Crystal & Case & Theory & Average Si–O bond length over 2 bonds to the defect Si [angstrom] \\
\hline
beta-gallium(III) oxide & Li-on-Ga substitution adjacent to a Si-on-Ga substitution, defect charge 0, Ga site with CN = 4, C1 point symmetry & PBEsol at r2SCAN's lattice & 1.641 \\